LaPd3S4 in Pm-3n, No. 223, neutral B_i center, 32-atom simulation cell by mBJ => theoretical gap between filled and empty levels 0.000 eV
hexagonal tungsten silicide in P6_222, No. 180, Pd_W center, 1 of 9 replaced by r²SCAN => theoretical gap between filled and empty levels 0.000 eV
Cu6SnWSe8 in F-43m, No. 216, Mn_Cu center, 1 of 24 replaced by PBEsol => theoretical gap between filled and empty levels 0.000 eV
ReSTe in F-43m, No. 216, Cu_Re center, 6.25% Cu substitution by rev-vdW-DF2 => theoretical gap between filled and empty levels 0.000 eV
Cd4HgZnSe6 in P3m1, No. 156 by LDA => theoretical gap between filled and empty levels 0.118 eV
Sc6InN7 in I4/mmm, No. 139, O_N center (site 2 of 4), 7.14% O substitution by PBEsol => theoretical gap between filled and empty levels 0.000 eV
Ga4SnSb2Se in I-42m, No. 121, Te_Sb center, 1 of 8 replaced by MS0 => theoretical gap between filled and empty levels 0.000 eV
SnGe2SSe2 in P3m1, No. 156, Ga_Sn center (next to 3 S and 3 Se), 25% Ga substitution by r²SCAN => theoretical gap between filled and empty levels 0.000 eV
InGa3N2As2 in R3m, No. 160, O_N center (next to 4 Ga), 25% O substitution by HSE06 => theoretical gap between filled and empty levels 0.000 eV
Ga5AlP2Sb4 in P3m1, No. 156, Cd_Al center, 1 of 4 replaced by HSE06 => theoretical gap between filled and empty levels 0.000 eV
In2GaAlSb4 in Pm, No. 6, neutral V_Sb center (site 5 of 8), 32-atom simulation cell by r²SCAN => theoretical gap between filled and empty levels 0.000 eV
M-gadolinium orthoniobate, Re_Nb center, 12.5% Re substitution by DD-RSH-CAM => theoretical gap between filled and empty levels 3.619 eV, net spin moment of the cell 58 μB, largest spin moment on one atom 6.991 μB